First-principles data

| formula | symmetry | system | theory | remark | result |
|---|---|---|---|---|---|
| Cd3ZnHg2O6 | C2/m | - | TPSS | doubtful: it includes the strain energy of another functional's geometry | enthalpy of mixing ΔH_mix from the R-3m end members CdHgO2 and CdZnO2 54.53 meV/atom |
| Li2AgAsS4 | I-42m | - | HSE06 | - | V/N 21.0 Å³/atom |
| CoPt5Ni6 | Immm | (001) surface, 5.6 Å film | PBEsol | - | DOS near EF (about ±0.2 eV) 1.491 states/eV per atom; near-EF spin polarization -52.17 %; highest spin moment of any atom 2.006 Bohr magnetons |
| ScAlGe | - | (100) film, about 8 Å thick (on the ordered crystal's own axes), with Ga for the outermost Al | SCAN+rVV10 | - | DOS near EF (about ±0.2 eV) 0.456 states/eV per atom |
| TiRh4Zn2Al | P4/mmm | - | r²SCAN+rVV10+SOC | - | DOS near EF (about ±0.4 eV) 0.237 states/eV per atom |
| Heusler TaCo2Al | - | Y(Ta) center, 1 in 8 | PBEsol+DMFT | - | maximum PM-phase persistent d-shell moment 0.515 Bohr magnetons; maximum short-time (τ = 0) d-shell moment 1.459 Bohr magnetons |
| CsSrBiBr6 | P312 | (11-20) slab, 15.3 Å film | optB88-vdW | - | E_vac − E_CBM 3.80 eV |
| CaY2Ru | P4/mmm | (110) slab, 7.2 Å film | HSE06 | - | work function 3.20 eV |
| FeAuZn | P4/nmm | Al(Fe) center, 1 in 8 | AM05 | - | DOS near EF (about ±0.4 eV) 0.526 states/eV per atom; near-EF spin polarization -31.13 %; net μ_spin per cell 16.04 Bohr magnetons; highest spin moment of any atom 2.400 Bohr magnetons |
| zircon-type HoVO4 | - | (100) slab, 3.6 Å film | HSE06 | - | E_vac − E_CBM 3.21 eV |
| Hf2Nb16C15 | P1 | far pair | MS-PBEl | - | DOS near EF (about ±0.4 eV) 0.303 states/eV per atom |
| BaLaCuO4 | I4mm | Va(O)[0] center (next to 1 Cu and 1 La), 35-atom cell | SOGGA | - | DOS near EF (about ±0.4 eV) 0.305 states/eV per atom |
| BaSrSi | F-43m | neutral Sr vacancy, 24-atom cell | r2SCAN | - | net μ_spin per cell 2 Bohr magnetons; highest spin moment of any atom 0.277 Bohr magnetons |
| LaYIrGa | Amm2 | (010) surface, 10.4 Å film | r2SCAN | - | γ_surf 1.03 J m⁻² |
| D0a TiCu3 | - | (100) slab, 6.4 Å film | PBEsol | - | γ_surf 2.02 J m⁻² |
| Ba3ZrTa2O9 | P4/mmm | S(O) center (site 2 of 4), 1 in 18 | HSE06 | - | DOS near EF (about ±0.4 eV) 0.153 states/eV per atom |